Crystal, Space group, Case, Functional, Remark, Result
ZrS, -, "(100) film, about 9 Å thick, with O for the outermost S", TM, -, density of states within about 0.2 eV of the Fermi level 0.637 states/eV per atom
ordered Hf₀.₅Zr₀.₅TaSi, I4mm, -, BEEF-vdW, -, formation energy -0.67 eV per atom
MgCuAgZn6, Cm, -, PBEsol, -, density 7.547 g/cm³; mean distance to the nearest neighbour 2.653 Å; lattice constant a 8.652 Å; lattice constant b 3.762 Å; lattice constant c 8.357 Å; β of the conventional cell 108.0 °
Zr4ZnN3, P63/mmc, "neutral Zr vacancy (6-fold site), 48-atom cell", HSE06, -, density of states within about 0.4 eV of the Fermi level 0.345 states/eV per atom
MnRu₂As, Fm-3m, -, PBEsol+SOC, -, "density of states within about 0.2 eV of the Fermi level 0.613 states/eV per atom; largest spin moment on one atom 3.274 μB; largest orbital moment on one atom, in size 0.035 μB"
Fr2Na3Br5, C2/m, -, r2SCAN, doubtful, hole mass (harmonic mean over directions) 2.926 m_e
Mg₁₂AuIn₃, P4/mmm, "cadmium at the indium position (CdIn) (site 1 of 2), 1 out of 6", HSE06, doubtful, density of states within about 0.4 eV of the Fermi level 0.385 states/eV per atom
Y2CN2O2, P-3m1, "(11-20) surface, 3.7 Å film", r2SCAN+rVV10, -, surface energy 1.09 J/m²
GaAl₃BAs₅, Imm2, "(1 0 0) facet, 5.8-Å-thick slab", PET-MAD-S 1.6 (machine-learned potential), -, surface energy 0.85 J/m²
ordered Y₃Ag₂Al₀.₅Ga₀.₅, I4/mmm, -, PET-OMat-S (machine-learned potential), -, formation energy -0.41 eV per atom
3R delafossite YCuO₂, -, "bismuth at the copper position (BiCu), 1 out of 13", r2SCAN, -, net spin moment of the cell 2 μB
Ra₄TeSH₄, Cmmm, -, r2SCAN, -, electron effective mass 0.39 electron masses